Calculated properties

With GGA-PBEsol, we obtain for the band of the umbrella of CH3 bonded to Si (3 modes per cell) at the reacting site after the step Si-H* + SiMe3(NMe2) → Si-SiMe3* + HNMe2 on Si(110), with one H on each top Si atom (1.3 nm² cell) (remark: the product may have lower forms) an intensity-weighted harmonic frequency ΣI_iω_i/ΣI_i of 1199 cm^-1.